First-principles data

crystal	space group	theory	remark	result	lab value
monolayer ZrS2 on IrO2(110)	-	r²SCAN+rVV10 with HSE06 band edges	this method failed a lab check: a barrier's change between two contacts, against spectra	Schottky barrier Φ_n 0.853 eV; Schottky barrier Φ_p 1.13 eV	-
Pb(111) on Sr2TiO4(001) (K2NiF4 structure)	-	r²SCAN+rVV10	this method failed a lab check: a work of adhesion's change between two substrates	work of separation (WoS) 0.550 J/m2; W_ad (capped at 2γ_metal) 0.552 J/m2; Young contact angle θ_Y 79.3 degrees	-
orthorhombic CaZrO3(001) with a cubic ZnGa2O4(110) overlayer	-	r²SCAN+rVV10 with HSE06 band edges	-	valence band discontinuity ΔE_v (positive if higher in the film) -0.109 eV; conduction band discontinuity ΔE_c (positive if higher in the film) -1.32 eV	-
cubic Tl2PtCl6(110) covered by fcc Pt(110)	-	r²SCAN+rVV10	-	shortest nearest-neighbour distance across the interface 2.30 Å; interface dipole potential step ΔV -0.358 eV	-
Pnnm CuSe2(010) on F-43m ZnS(100)	-	r²SCAN+rVV10	-	shortest nearest-neighbour distance across the interface 2.54 Å; interface dipole potential step ΔV -0.489 eV	-
P63/mmc Sr(10-11) on Fm-3m NaCl(100)	-	r²SCAN+rVV10 with HSE06 band edges	this method failed a lab check: a barrier's change between two metals on one substrate	Schottky barrier Φ_n 0.662 eV; Schottky barrier Φ_p 6.02 eV	-
RuLaGeF	No. 129	DFT (r2SCAN)	-	computed E_gap 0.00 eV	-
AlNb2ZrC2	No. 194	DFT (r2SCAN)	-	formation enthalpy -0.74 eV atom⁻¹	-
Fm-3m NaF(100) on Fm-3m CsF(100)	-	r²SCAN+rVV10	-	work of interfacial separation 0.243 J/m2; shortest nearest-neighbour distance across the interface 2.36 Å; interface dipole potential step ΔV 0.651 eV	-
Si(100) with a PdSi overlayer	-	r²SCAN with HSE06 band edges	-	Schottky barrier Φ_n 0.624 eV; Schottky barrier Φ_p 0.495 eV	-
pyrochlore TaKO3	-	DD-RSH-CAM with spin-orbit coupling	-	computed E_gap 6.19 eV	band gap = 4.6 eV (powder)
cubic HfO2(111) with a SiO2(101) (P41212) overlayer, lattice match 2	-	r²SCAN+rVV10 with HSE06 band edges	-	valence band discontinuity ΔE_v (positive if higher in the film) -0.186 eV; conduction band discontinuity ΔE_c (positive if higher in the film) 1.94 eV	-
Pnnm CaCl2(010) on P6322 CaTa4O11(10-12)	-	r²SCAN+rVV10 with HSE06 band edges	-	valence band discontinuity ΔE_v (positive if higher in the film) 0.317 eV; conduction band discontinuity ΔE_c (positive if higher in the film) 2.41 eV	-
cubic GaN(111)A with a hexagonal AlN(0001)B overlayer	-	r²SCAN+rVV10 with HSE06 band edges	-	valence band discontinuity ΔE_v (positive if higher in the film) -1.30 eV; conduction band discontinuity ΔE_c (positive if higher in the film) 1.34 eV	the interface of AlN with GaN: conduction band offset = 1.75 eV (in size, approximate value); the interface of AlN with GaN (wurtzite): valence band offset = 0.6 eV (in size, film, GaN grown on AlN, strained)
trigonal SnS2(0001) with a layered LiNbO2(0001) overlayer	-	r²SCAN+rVV10 with HSE06 band edges	-	valence band discontinuity ΔE_v (positive if higher in the film) 2.23 eV; conduction band discontinuity ΔE_c (positive if higher in the film) 2.31 eV	-
F-43m GaAs(110) on Fd-3m Si(100), fit 4	-	r²SCAN+rVV10	-	work of interfacial separation 1.63 J/m2; shortest nearest-neighbour distance across the interface 2.38 Å; interface dipole potential step ΔV -0.264 eV	-